We ran DFT (r2SCAN) on YCu9Ag2 (R-3m) and found that its N_4d(EF) of Y in states/(eV·Y atom) is 0.88, its N_3d(EF) of Cu in states/(eV·Cu atom) is 0.13 and its N_4d(EF) of Ag in states/(eV·Ag atom) is 0.038.
We ran DFT (r2SCAN) on Fe2IrRh (P4/mmm, #123) and found that its N_3d(EF) of Fe in states/(eV·Fe atom) is 0.18, its N_4d(EF) of Rh in states/(eV·Rh atom) is 0.40 and its N_5d(EF) of Ir in states/(eV·Ir atom) is 0.19.
When Ag4AuBi (Pmma, #51) is calculated with DFT (r2SCAN), the N_4d(EF) of Ag in states/(eV·Ag atom) is 0.038, the N_5d(EF) of Au in states/(eV·Au atom) is 0.060, the N_6s(EF) of Bi in states/(eV·Bi atom) is 0.026 and the N_6p(EF) of Bi in states/(eV·Bi atom) is 0.55.
We ran DFT (r2SCAN) on Ba2PdZn7 (P-4m2, #115) and found that its N_5d(EF) of Ba in states/(eV·Ba atom) is 1.00, its N_4d(EF) of Pd in states/(eV·Pd atom) is 0.15 and its N_3d(EF) of Zn in states/(eV·Zn atom) is 0.006.
When La2ScSn (P4/mmm, #123) is calculated with DFT (r2SCAN), the N_5d(EF) of La in states/(eV·La atom) is 1.13, the N_4f(EF) of La in states/(eV·La atom) is 0.17, the N_3d(EF) of Sc in states/(eV·Sc atom) is 1.56, the N_5s(EF) of Sn in states/(eV·Sn atom) is 0.016 and the N_5p(EF) of Sn in states/(eV·Sn atom) is 0.36.
We ran DFT (r2SCAN) on CaZn5 (P6/mmm, #191) and found that its N_3d(EF) of Ca in states/(eV·Ca atom) is 0.58 and its N_3d(EF) of Zn in states/(eV·Zn atom) is 0.007.
When Sr3Ir4Sn4 (I-43m) is calculated with DFT (r2SCAN), the N_4d(EF) of Sr in states/(eV·Sr atom) is 0.51, the N_5d(EF) of Ir in states/(eV·Ir atom) is 0.75, the N_5s(EF) of Sn in states/(eV·Sn atom) is 0.071 and the N_5p(EF) of Sn in states/(eV·Sn atom) is 0.48.
When Ti6CP2 (P-62m) is calculated with DFT (r2SCAN), the N_3d(EF) of Ti in states/(eV·Ti atom) is 0.56, the N_2p(EF) of C in states/(eV·C atom) is 0.050 and the N_3p(EF) of P in states/(eV·P atom) is 0.053.
When CaRh2Sn (Fm-3m) is calculated with DFT (r2SCAN), the N_3d(EF) of Ca in states/(eV·Ca atom) is 0.11, the N_4d(EF) of Rh in states/(eV·Rh atom) is 0.34, the N_5s(EF) of Sn in states/(eV·Sn atom) is 0.011 and the N_5p(EF) of Sn in states/(eV·Sn atom) is 0.28.
We ran DFT (r2SCAN) on NaAu3Ge (Pa-3) and found that its N_5d(EF) of Au in states/(eV·Au atom) is 0.030, its N_4s(EF) of Ge in states/(eV·Ge atom) is 0.036 and its N_4p(EF) of Ge in states/(eV·Ge atom) is 0.21.
When LaPtAg2 (Cmcm) is calculated with DFT (r2SCAN), the N_5d(EF) of La in states/(eV·La atom) is 0.64, the N_4f(EF) of La in states/(eV·La atom) is 0.069, the N_5d(EF) of Pt in states/(eV·Pt atom) is 0.17 and the N_4d(EF) of Ag in states/(eV·Ag atom) is 0.034.
When Co6DyGe6 (P6/mmm, #191) is calculated with DFT (r2SCAN), the N_5d(EF) of Dy in states/(eV·Dy atom) is 0.17, the N_3d(EF) of Co in states/(eV·Co atom) is 0.36, the N_4s(EF) of Ge in states/(eV·Ge atom) is 0.009 and the N_4p(EF) of Ge in states/(eV·Ge atom) is 0.095.
We ran DFT (r2SCAN) on BaCu6SeTe6 (P2, #3) and found that its N_5d(EF) of Ba in states/(eV·Ba atom) is 0.002, its N_3d(EF) of Cu in states/(eV·Cu atom) is 0.017, its N_5s(EF) of Te in states/(eV·Te atom) is 0.002, its N_5p(EF) of Te in states/(eV·Te atom) is 0.031 and its N_4p(EF) of Se in states/(eV·Se atom) is 0.055.
We ran DFT (r2SCAN) on Rh7Y (Fm-3m, #225) and found that its N_4d(EF) of Y in states/(eV·Y atom) is 0.11 and its N_4d(EF) of Rh in states/(eV·Rh atom) is 0.92.
We ran DFT (r2SCAN) on GaY2Zn (Fm-3m, #225) and found that its N_4d(EF) of Y in states/(eV·Y atom) is 1.00, its N_3d(EF) of Zn in states/(eV·Zn atom) is 0.014, its N_4s(EF) of Ga in states/(eV·Ga atom) is 0.028 and its N_4p(EF) of Ga in states/(eV·Ga atom) is 0.086.
We ran r2SCAN+rVV10 on AuHg2InS4 (I-42m, #121) and found that its N_5d(EF) of Hg in states/(eV·Hg atom) is 0.001, its N_5d(EF) of Au in states/(eV·Au atom) is 0.013, its N_5s(EF) of In in states/(eV·In atom) is 0.00, its N_5p(EF) of In in states/(eV·In atom) is 0.00 and its N_3p(EF) of S in states/(eV·S atom) is 0.008.
We ran r2SCAN+rVV10 on Bi2GeLa6Te3 (C2/m, #12) and found that its N_5s(EF) of Te in states/(eV·Te atom) is 0.003 and its N_5p(EF) of Te in states/(eV·Te atom) is 0.056.
When Ga3Pd4Sr2 (Cmce, #64) is calculated with DFT (r2SCAN), the N_4d(EF) of Sr in states/(eV·Sr atom) is 0.34, the N_4d(EF) of Pd in states/(eV·Pd atom) is 0.20, the N_4s(EF) of Ga in states/(eV·Ga atom) is 0.067 and the N_4p(EF) of Ga in states/(eV·Ga atom) is 0.50.
We ran DFT (r2SCAN) on PtAgBi (F-43m) and found that its N_5d(EF) of Pt in states/(eV·Pt atom) is 0.33, its N_4d(EF) of Ag in states/(eV·Ag atom) is 0.076, its N_6s(EF) of Bi in states/(eV·Bi atom) is 0.026 and its N_6p(EF) of Bi in states/(eV·Bi atom) is 0.56.
When Cu3Ge4La2Sn (P-4m2, #115) is calculated with DFT (r2SCAN), the N_5d(EF) of La in states/(eV·La atom) is 0.26, the N_4f(EF) of La in states/(eV·La atom) is 0.084, the N_3d(EF) of Cu in states/(eV·Cu atom) is 0.084, the N_5s(EF) of Sn in states/(eV·Sn atom) is 0.091, the N_5p(EF) of Sn in states/(eV·Sn atom) is 0.12 and the N_4s(EF) of Ge in states/(eV·Ge atom) is 0.042.
When Ba3AgSn (P21/m) is calculated with DFT (r2SCAN), the N_5d(EF) of Ba in states/(eV·Ba atom) is 0.47, the N_4d(EF) of Ag in states/(eV·Ag atom) is 0.012, the N_5s(EF) of Sn in states/(eV·Sn atom) is 0.029 and the N_5p(EF) of Sn in states/(eV·Sn atom) is 0.18.
When FeCo (P21/m) is calculated with DFT (r2SCAN), the N_3d(EF) of Fe in states/(eV·Fe atom) is 0.33 and the N_3d(EF) of Co in states/(eV·Co atom) is 0.39.
When Ga4La3Sc4 (Immm, #71) is calculated with DFT (r2SCAN), the N_5d(EF) of La in states/(eV·La atom) is 0.62, the N_4f(EF) of La in states/(eV·La atom) is 0.068, the N_3d(EF) of Sc in states/(eV·Sc atom) is 0.93, the N_4s(EF) of Ga in states/(eV·Ga atom) is 0.014 and the N_4p(EF) of Ga in states/(eV·Ga atom) is 0.17.
We ran DFT (r2SCAN) on CuSc2Y (Cmcm, #63) and found that its N_4d(EF) of Y in states/(eV·Y atom) is 0.62, its N_3d(EF) of Sc in states/(eV·Sc atom) is 0.75 and its N_3d(EF) of Cu in states/(eV·Cu atom) is 0.053.